DFT results

Cs2AuCdI in P4/nmm was studied in rMS-RPBEl, where its density of states within about 0.2 eV of the Fermi level equals 0.269 states/eV per atom.
Al7AgY2 in P-4m2, #115 was studied in GGA-PBEsol, where its density of states within about 0.2 eV of the Fermi level equals 0.397 states/eV per atom, its shear modulus (Hill average) equals 29.15 GPa, its Young's modulus (Hill average) equals 78.11 GPa, its elastic constant C11 equals 113.2 GPa, its elastic constant C12 equals 62.90 GPa and its elastic constant C13 equals 60.44 GPa.